Calculated properties

With LDA, we obtain for the (100) facet of V3Si2 (vanadium silicide) (P4/mbm) (thickness t = 6.3 Å) (remark: doubtful: it includes the strain energy of another functional's geometry) a surface energy σ of 3.17 J m⁻².
With TASK, we obtain for ordered Cd0.25Zn0.75S0.5Se0.5 (Amm2) a computed largest spacing between adjacent energy levels near the Fermi level of 2.750 eV and a computed energy gap between occupied and unoccupied states of 2.750 eV.